DFT results

When a C atom (bonded to 2 H and 2 C) of intact adsorbed Si(nPr)Cl3 on bare Ru(0001) (coverage 0.99 per nm²) is calculated with r2SCAN ΔSCF on r2SCAN+rVV10 geometries (remark: not checked against measurements; at best metastable, as a reacted form is lower), the core-level C 1s binding-energy shift (relative to C bonded to 2 H and 2 C in gaseous Si(nPr)Cl3, after adding the adsorbate-free surface's work function) is -0.93 eV, the initial-state part of the C 1s shift (relative to C bonded to 2 H and 2 C in gaseous Si(nPr)Cl3, after adding the adsorbate-free surface's work function) is 0.98 eV and the final-state (screening) part of the C 1s shift (relative to C bonded to 2 H and 2 C in gaseous Si(nPr)Cl3, after adding the adsorbate-free surface's work function) is -1.91 eV.
We ran PBEsol ΔSCF on r2SCAN+rVV10 geometries on a C atom (in C2H6HfO2; bonded to 3 H and O; C-O 1.43 Å) of the adsorbed product of the step O-H* + O-Hf(OMe)3* → (O)2Hf(OMe)2* + MeOH (earlier: Hf(OMe)4 monomer binds at O-H and loses OMe as MeOH) on hydroxylated monoclinic HfO₂(1̄11) surface (2.3 terminal OH/nm², 2.3 bridging OH/nm²) (adsorbed at an areal density of 0.76/nm²) (remark: not checked against measurements; the product may have lower forms) and found that its core-level C 1s binding-energy shift (relative to C bonded to 3 H and O in gaseous Hf(OMe)4) is -1.14 eV.
We ran PBEsol ΔSCF on r2SCAN+rVV10 geometries on a C atom (in C6H5S; bonded to H and 2 C, and to Mo of the surface; C-C 1.43 to 1.44 Å, C-surface Mo 2.55 Å; one of 2 alike) of reacted PhSH (split into C6H5S (on Mo) and H (on Mo)) on bare Mo(110) slab (adsorbed at an areal density of 0.89/nm²) (remark: not checked against measurements; other products may be lower) and found that its core-level C 1s binding-energy shift (relative to C bonded to H and 2 C in gaseous PhSH, 1.39 and 1.40 Å from its heavy neighbours, after adding the adsorbate-free surface's work function) is -0.87 eV.
When a C atom (in C6H20InN3; bonded to 3 H and N; 1.2 Å above the adsorbate-free surface's top heavy atom) of reacted In(NMe2)3 (turned into C6H20InN3 (with H2 from the slab, on O)) on α-cristobalite SiO₂(101) surface with 4.9 single silanol groups per nm² (adsorbed at an areal density of 0.61/nm²) is calculated with r2SCAN ΔSCF on r2SCAN+rVV10 geometries (remark: not checked against measurements; other products may be lower), the core-level C 1s binding-energy shift (relative to C bonded to 3 H and N in gaseous In(NMe2)3) is 0.10 eV, the initial-state part of the C 1s shift (relative to C bonded to 3 H and N in gaseous In(NMe2)3) is 0.80 eV and the final-state (screening) part of the C 1s shift (relative to C bonded to 3 H and N in gaseous In(NMe2)3) is -0.70 eV.
We ran PBEsol ΔSCF on r2SCAN+rVV10 geometries on a C atom (bonded to H and 2 C; one of 6 alike) of intact adsorbed MgCp2 on bare a-InGaZnO₄ (adsorbed at an areal density of 0.86/nm²) (remark: not checked against measurements; one small patch, and a learned potential made the glass; partly dissociated, with a bond stretched by over 18%; at best metastable, as a reacted form is lower) and found that its core-level C 1s binding-energy shift (relative to C bonded to H, 2 C and Mg in gaseous MgCp2) is -0.50 eV.
When the C_N–V_O complex in sinoite (Si₂N₂O) (charge +1, atom: C with 3 Si at 1.67 to 1.77 Å, part of the defect) is calculated with PBEsol ΔSCF on r2SCAN geometries (remark: such values missed their lab check), the core-level C 1s binding-energy shift (relative to C on N's site at charge -1) is 2.01 eV.
We ran r2SCAN ΔSCF on r2SCAN+rVV10 geometries on a C atom (in C4H10Ga; bonded to 3 H and C; one of 2 alike) of reacted GaEt3 (split into C4H10Ga (on Co and Si) and C2H5 (on Si)) on clean CoSi₂(111) surface with Si–Co–Si trilayer termination (adsorbed at an areal density of 0.91/nm²) (remark: not checked against measurements; other products may be lower) and found that its core-level C 1s binding-energy shift (relative to C bonded to 3 H and C in gaseous GaEt3, after adding the adsorbate-free surface's work function) is -1.09 eV, its initial-state part of the C 1s shift (relative to C bonded to 3 H and C in gaseous GaEt3, after adding the adsorbate-free surface's work function) is 0.64 eV and its final-state (screening) part of the C 1s shift (relative to C bonded to 3 H and C in gaseous GaEt3, after adding the adsorbate-free surface's work function) is -1.73 eV.
We ran r2SCAN ΔSCF on r2SCAN+rVV10 geometries on a C atom (bonded to 2 F, and to Ir of the surface) of intact adsorbed CF2 on Ir(111)-(2×2) with 0.25 ML of O in fcc sites (adsorbed at an areal density of 0.98/nm²) (remark: not checked against measurements; at best metastable, as a reacted form is lower) and found that its core-level C 1s binding-energy shift (relative to C bonded to 2 F in gaseous CF2, after adding the adsorbate-free surface's work function) is -4.81 eV, its initial-state part of the C 1s shift (relative to C bonded to 2 F in gaseous CF2, after adding the adsorbate-free surface's work function) is 1.27 eV and its final-state (screening) part of the C 1s shift (relative to C bonded to 2 F in gaseous CF2, after adding the adsorbate-free surface's work function) is -6.08 eV.
When a C atom (in C3H6O; bonded to 3 H and C; one of 2 alike) of reacted acetone (inserted into a surface Si-Si bond) on Si(100)-(2×1), with one Cl on each dimer atom (coverage 0.85 per nm²) is calculated with PBEsol ΔSCF on r2SCAN+rVV10 geometries (remark: not checked against measurements; other products may be lower), the core-level C 1s binding-energy shift (relative to C bonded to 3 H and C in gaseous acetone) is -1.43 eV.
When a C atom (bonded to 3 H and N; one of 8 alike) of intact adsorbed Zr(NMe2)4 on bare RuAl(110) (coverage 1.00 per nm²) is calculated with RPBE ΔSCF on r2SCAN+rVV10 geometries (remark: not checked against measurements), the core-level C 1s binding-energy shift (relative to C bonded to 3 H and N in gaseous Zr(NMe2)4, after adding the adsorbate-free surface's work function) is -0.72 eV.
We ran r2SCAN ΔSCF on r2SCAN+rVV10 geometries on a C atom (in C4H12NSi; bonded to 3 H and N; one of 2 alike) of the adsorbed product of the step SiMe2(NMe2)2 → SiMe2(NMe2)* + NMe2* on clean α-Al₂O₃(0001) slab (adsorbed at an areal density of 0.73/nm²) (remark: not checked against measurements; the product may have lower forms) and found that its core-level C 1s binding-energy shift (relative to C bonded to 3 H and N in gaseous SiMe2(NMe2)2) is -0.31 eV, its initial-state part of the C 1s shift (relative to C bonded to 3 H and N in gaseous SiMe2(NMe2)2) is 0.62 eV and its final-state (screening) part of the C 1s shift (relative to C bonded to 3 H and N in gaseous SiMe2(NMe2)2) is -0.93 eV.
When a C atom (bonded to 3 H, and to Al and 2 Ni of the surface) of intact adsorbed CH3 on clean (110) surface of NiAl (adsorbed at an areal density of 1.08/nm²) is calculated with r2SCAN ΔSCF on r2SCAN+rVV10 geometries (remark: not checked against measurements), the core-level C 1s binding-energy shift (relative to C bonded to 4 H in gaseous CH4, after adding the adsorbate-free surface's work function) is -1.97 eV, the initial-state part of the C 1s shift (relative to C bonded to 4 H in gaseous CH4, after adding the adsorbate-free surface's work function) is 2.07 eV and the final-state (screening) part of the C 1s shift (relative to C bonded to 4 H in gaseous CH4, after adding the adsorbate-free surface's work function) is -4.04 eV.
When a C atom (in CO; bonded to O, and to 3 Co of the surface) of the adsorbed product of the step Ru(dmbd)(CO)3 → Ru(dmbd)(CO)2* + CO* (dmbd = 2,3-dimethylbutadiene) on bare Co(0001) slab (adsorbed at an areal density of 1.19/nm²) is calculated with r2SCAN ΔSCF on r2SCAN+rVV10 geometries (remark: not checked against measurements; the product may have lower forms), the core-level C 1s binding-energy shift (relative to C bonded to O and Ru in gaseous Ru(dmbd)(CO)3, after adding the adsorbate-free surface's work function) is -2.80 eV, the initial-state part of the C 1s shift (relative to C bonded to O and Ru in gaseous Ru(dmbd)(CO)3, after adding the adsorbate-free surface's work function) is 0.23 eV and the final-state (screening) part of the C 1s shift (relative to C bonded to O and Ru in gaseous Ru(dmbd)(CO)3, after adding the adsorbate-free surface's work function) is -3.03 eV.
When a C atom (bonded to 1 C at 1.69 Å and 4 Si at 1.78 to 1.88 Å; 1.7 Å from the defect's centre; 1.7 Å into the 4H-SiC from the interface at the Si face (0001) of 4H-SiC) at a C dangling bond (backed by three Si, a C adatom over a second-layer C) (charge +1; at the interface at the Si face (0001) of 4H-SiC) in a stack of SiO2 on the polar faces of 4H-SiC (model 2) is calculated with HSE06 ΔSCF (remark: atoms' shifts narrowly missed their lab check; one small model of the interface), the core-level C 1s binding-energy shift (relative to the same atom without the defect) is 2.20 eV.
When a C atom (in C5H8O2; bonded to H and 2 C) of reacted acetylacetone (enol) (inserted into a surface Ge-Si bond) on Si0.5Ge0.5(100), with OH on each dimer's Si and H on its Ge, on alternate sides of the row (coverage 0.82 per nm²) is calculated with r2SCAN ΔSCF on r2SCAN+rVV10 geometries (remark: not checked against measurements; one random arrangement of the alloy; other products may be lower), the core-level C 1s binding-energy shift (relative to C bonded to H and 2 C in gaseous Hacac) is -1.61 eV, the initial-state part of the C 1s shift (relative to C bonded to H and 2 C in gaseous Hacac) is 0.12 eV and the final-state (screening) part of the C 1s shift (relative to C bonded to H and 2 C in gaseous Hacac) is -1.73 eV.
When a C atom (in C5CrO5; bonded to O and Cr; one of 4 alike) of reacted Cr(CO)6 (split into C5CrO5 (on Ni and Si) and CO (on Ni)) on bare (010) surface of NiSi (space group Pnma, b < a and b < c) (adsorbed at an areal density of 0.89/nm²) is calculated with PBEsol ΔSCF on r2SCAN+rVV10 geometries (remark: not checked against measurements; the thin slab distorts; the surface is metastable, as it has a lower form; other products may be lower), the core-level C 1s binding-energy shift (relative to C bonded to O and Cr in gaseous Cr(CO)6, after adding the adsorbate-free surface's work function) is -2.54 eV.
We ran PBEsol ΔSCF on r2SCAN+rVV10 geometries on a C atom (bonded to 3 H and C; one of 2 alike) of intact adsorbed acetylacetone (enol) on bare cubic TaN(100), distorted (coverage 0.65 per nm²) (remark: not checked against measurements; the thin slab distorts; the surface is metastable, as it has a lower form; the slab is probably too thin, so it may be 0.4 eV off; at best metastable, as a reacted form is lower) and found that its core-level C 1s binding-energy shift (relative to C bonded to 3 H and C in gaseous Hacac, 1.49 Å from its heavy neighbour, after adding the adsorbate-free surface's work function) is -2.50 eV.
We ran PBEsol ΔSCF on r2SCAN+rVV10 geometries on a C atom (in C3H9Si; bonded to 3 H and Si; one of 3 alike) of the adsorbed product of the step O-H* + SiMe3(NMe2) → O-SiMe3* + HNMe2 on hydroxylated wurtzite ZnO(0001) with a bridging OH density of 5.6 × 10¹⁴ cm⁻² (adsorbed at an areal density of 0.92/nm²) (remark: not checked against measurements; the slab has an unscreened polarization field; the product may have lower forms) and found that its core-level C 1s binding-energy shift (relative to C bonded to 3 H and Si in gaseous SiMe3(NMe2)) is -1.99 eV.
When a C atom (in C9H24HfN3; bonded to 3 H and C; one of 3 alike) of the adsorbed product of the step O-H* + Hf(NEtMe)4 → O-Hf(NEtMe)3* + HNEtMe on hydroxylated bixbyite In2O3(111), with 3.4 bridging OH per nm² (coverage 0.56 per nm²) is calculated with HSE06 ΔSCF on r2SCAN+rVV10 geometries (remark: not checked against measurements; the product may have lower forms), the core-level C 1s binding-energy shift (relative to C bonded to 3 H and C in gaseous Hf(NEtMe)4) is -1.44 eV.
We ran PBEsol ΔSCF on r2SCAN+rVV10 geometries on a C atom (bonded to 3 H and C; one of 3 alike) of intact adsorbed AlEt3 on clean (100) surface of TiN (adsorbed at an areal density of 0.86/nm²) (remark: not checked against measurements; the hole is probably overscreened in this small cell) and found that its core-level C 1s binding-energy shift (relative to C bonded to 3 H and C in gaseous AlEt3, after adding the adsorbate-free surface's work function) is -1.94 eV.
We ran PBEsol ΔSCF on r2SCAN geometries on the S_C–Hᵢ complex in C (space group No. 227) (charge +1, atom: C with 3 C at 1.51 to 1.56 Å and 1 S at 1.71 Å, 1.7 Å from the defect) (remark: such values missed their lab check) and found that its core-level C 1s binding-energy shift (relative to the perfect crystal) is 0.96 eV.
We ran HSE06 ΔSCF on r2SCAN geometries on the Cᵢ–Oᵢ complex in 4H-SiC (4H polytype, charge +2, on the C site with 4 Si at 1.88 to 1.90 Å, atom: C with 2 C at 1.39 to 1.43 Å and 1 Si at 1.75 Å, part of the defect) (remark: such values missed their lab check) and found that its core-level C 1s binding-energy shift (relative to the mean over C's sites in the perfect crystal) is 2.54 eV.
When a C atom (bonded to H and 2 C; one of 3 alike) of intact adsorbed RuCp2 on bare AlN(10-10) (coverage 1.08 per nm²) is calculated with PBEsol ΔSCF on r2SCAN+rVV10 geometries (remark: not checked against measurements; partly dissociated, with a bond stretched by over 18%), the core-level C 1s binding-energy shift (relative to C bonded to H, 2 C and Ru in gaseous RuCp2) is -0.53 eV.
When a C atom (in C6H6N; bonded to N and 2 C) of the adsorbed product of the step aniline → NHPh* + H* (aniline dissociates at a bond to H) on bare Cu(111) slab (adsorbed at an areal density of 1.14/nm²) is calculated with PBEsol ΔSCF on r2SCAN+rVV10 geometries (remark: not checked against measurements; the product may have lower forms), the core-level C 1s binding-energy shift (relative to C bonded to N and 2 C in gaseous aniline, after adding the adsorbate-free surface's work function) is -1.11 eV.
We ran r2SCAN ΔSCF on r2SCAN+rVV10 geometries on a C atom (in CF; bonded to F, and to 3 Al of the surface) of reacted CF2 (split into CF (on Al) and F (on Al)) on bare Al(111) slab (adsorbed at an areal density of 0.91/nm²) (remark: not checked against measurements; other products may be lower) and found that its core-level C 1s binding-energy shift (relative to C bonded to 2 F in gaseous CF2, after adding the adsorbate-free surface's work function) is -10.55 eV, its initial-state part of the C 1s shift (relative to C bonded to 2 F in gaseous CF2, after adding the adsorbate-free surface's work function) is -4.22 eV and its final-state (screening) part of the C 1s shift (relative to C bonded to 2 F in gaseous CF2, after adding the adsorbate-free surface's work function) is -6.33 eV.
When a C atom (in C3H8N; bonded to 3 H and N) of the adsorbed product of the step Hf(NEtMe)4 → Hf(NEtMe)3* + NEtMe* on bare m-ZrO₂(1̄11) surface (adsorbed at an areal density of 0.75/nm²) is calculated with PBEsol ΔSCF on r2SCAN+rVV10 geometries (remark: not checked against measurements; the product may have lower forms), the core-level C 1s binding-energy shift (relative to C bonded to 3 H and N in gaseous Hf(NEtMe)4) is -0.64 eV.
We ran HSE06 ΔSCF on r2SCAN+rVV10 geometries on a C atom (in C2H4O; bonded to H, O and C, and to N of the surface) of reacted MeCHO (turned into C2H6NO (with NH2 from the slab, on Si)) on β-Si₃N₄(0001) (6.0 NH₂/nm², 6.0 NH/nm²) (adsorbed at an areal density of 0.67/nm²) (remark: not checked against measurements; other products may be lower) and found that its core-level C 1s binding-energy shift (relative to C bonded to H, O and C in gaseous MeCHO) is -2.99 eV.
We ran r2SCAN ΔSCF on r2SCAN+rVV10 geometries on a C atom (bonded to H and 2 C, and to 2 W of the surface; C-C 1.46 to 1.47 Å, C-surface W 2.43 to 2.45 Å; one of 2 alike) of intact adsorbed PhSH on bare W(110) slab (adsorbed at an areal density of 0.88/nm²) (remark: not checked against measurements; at best metastable, as a reacted form is lower) and found that its core-level C 1s binding-energy shift (relative to C bonded to H and 2 C in gaseous PhSH, 1.39 and 1.40 Å from its heavy neighbours, after adding the adsorbate-free surface's work function) is -0.61 eV, its initial-state part of the C 1s shift (relative to C bonded to H and 2 C in gaseous PhSH, 1.39 and 1.40 Å from its heavy neighbours, after adding the adsorbate-free surface's work function) is 2.19 eV and its final-state (screening) part of the C 1s shift (relative to C bonded to H and 2 C in gaseous PhSH, 1.39 and 1.40 Å from its heavy neighbours, after adding the adsorbate-free surface's work function) is -2.80 eV.
We ran RPBE ΔSCF on r2SCAN+rVV10 geometries on a C atom (in C2H5S; bonded to 3 H and C) of reacted EtSH (split into C2H5S (on Rh) and H (on Rh)) on bare Rh(111) slab (adsorbed at an areal density of 1.01/nm²) (remark: not checked against measurements; other products may be lower) and found that its core-level C 1s binding-energy shift (relative to C bonded to 3 H and C in gaseous EtSH, after adding the adsorbate-free surface's work function) is -0.97 eV.
We ran RPBE ΔSCF on r2SCAN+rVV10 geometries on a C atom (in C3H9Si; bonded to 3 H and Si; one of 3 alike) of reacted SiMe3Cl (split into C3H9Si (on Pt) and Cl (on Pt)) on bare Pt(111) (coverage 0.94 per nm²) (remark: not checked against measurements; other products may be lower) and found that its core-level C 1s binding-energy shift (relative to C bonded to 3 H and Si in gaseous SiMe3Cl, after adding the adsorbate-free surface's work function) is -1.57 eV.